GaSn<sub>2</sub>Br<sub>5</sub>(101) [No. 140] by r2SCAN+rVV10 -> surface energy 0.21 J/m2
TaMo4N3 [P-6m2], (10-13) surface by DFT-r2SCAN -> surface energy 2.91 J/m2